{"compound": "monoclinic HfSn3S7Se", "space_group": "Cm, no. 8", "method": "optB88-vdW", "theoretical gap between filled and empty levels [eV]": 0.120}
{"compound": "tetragonal UIrGa5 intermetallic", "space_group": "P4/mmm, no. 123", "method": "HSE06", "theoretical gap between filled and empty levels [eV]": 0.000}
{"compound": "Sn3Ge5Si4", "space_group": "Cm", "system": "neutral Si vacancy (next to 3 Ge and 1 Si), 36-atom cell", "method": "PBEsol", "theoretical gap between filled and empty levels [eV]": 0.000}
{"compound": "monoclinic silver manganese fluoride (Ag2MnF6)", "space_group": "C2/m, no. 12", "system": "O_F defect (site 2 of 2), doped with 8.33% oxygen", "method": "HSE06", "theoretical gap between filled and empty levels [eV]": 1.299, "net spin moment of the cell [μB]": 5, "largest spin moment on one atom [μB]": 2.943}
{"compound": "monoclinic In5Al2P4Sb3", "space_group": "Cm, no. 8", "method": "HSE06", "theoretical gap between filled and empty levels [eV]": 0.154}
{"compound": "MgC2", "space_group": "P42/mnm", "system": "Au substituting for Mg, 12.5% Au", "method": "RS-DDH", "theoretical gap between filled and empty levels [eV]": 1.758, "net spin moment of the cell [μB]": 0.997, "largest spin moment on one atom [μB]": 0.466}
{"compound": "monoclinic In5Ga2P3Sb4", "space_group": "Cm, no. 8", "system": "v_P (q = 0) defect (site 2 of 3), calculated in a cell of 42 atoms", "method": "r2SCAN+D3(BJ)", "theoretical gap between filled and empty levels [eV]": 0.000}
{"compound": "hexagonal CaIn2Bi2 intermetallic", "space_group": "P63/mmc, no. 194", "system": "Mg_Ca defect, 1 out of 6", "method": "HSE06", "theoretical gap between filled and empty levels [eV]": 0.000}
{"compound": "triclinic Sn3Ge9Si2", "space_group": "P1, no. 1", "system": "v_Ge (q = 0) defect (site 2 of 9), calculated in a cell of 28 atoms", "method": "TPSS", "theoretical gap between filled and empty levels [eV]": 0.000}
{"compound": "B1 YN", "system": "Si_N defect, 1 out of 27", "method": "r2SCAN+D3(BJ)", "remark": "doubtful: the moment doesn't fit the electron count, so bands are partly filled on this k-mesh", "theoretical gap between filled and empty levels [eV]": 0.000}
{"compound": "In5As2Sb3", "space_group": "Cm", "system": "Se substituting for Sb (site 2 of 3), 1 in 9", "method": "vdW-DF2", "theoretical gap between filled and empty levels [eV]": 0.000}
{"compound": "rhombohedral indium gallium aluminum phosphide (In4Ga2AlP7)", "space_group": "R3m, no. 160", "system": "Hg_In defect (site 3 of 4), 1 out of 12", "method": "HSE06", "theoretical gap between filled and empty levels [eV]": 0.000}
{"compound": "cubic SrAu4Sn intermetallic", "space_group": "F-43m, no. 216", "system": "K_Sr defect, 1 out of 4", "method": "HSE06", "theoretical gap between filled and empty levels [eV]": 0.000}
{"compound": "monoclinic barium titanium oxide (Ba2TiO4)", "space_group": "P21/c, no. 14", "system": "Cs_Ba defect (6-fold site), 1 out of 8", "method": "DD-RSH-CAM", "theoretical gap between filled and empty levels [eV]": 3.943, "net spin moment of the cell [μB]": 1, "largest spin moment on one atom [μB]": 0.503}
{"compound": "orthorhombic In7NP6", "space_group": "Imm2, no. 44", "method": "rev-vdW-DF2", "theoretical gap between filled and empty levels [eV]": 0.000}
{"compound": "ScAg2CoF7", "space_group": "Imma", "system": "Ca substituting for Sc, 1 in 4", "method": "HISS", "remark": "not the ground state; doubtful", "theoretical gap between filled and empty levels [eV]": 0.000}